{"compound": "Ba2ScAuSe6", "space_group": "Fm-3m", "method": "DFT (r2SCAN)", "E_form [eV atom⁻¹]": -1.2}
{"compound": "FrKNaSb", "space_group": "P-3m1", "method": "hybrid DFT (HSE06)", "E_form [eV atom⁻¹]": -0.5}